Rh₂ThGe₂ (I4/mmm, #139) / r²SCAN / formation energy: -0.9 eV/atom
Cd₂MgS₃ (Cmc2₁, #36) / G0W0 with spin-orbit coupling / calculated band gap: 3.4 eV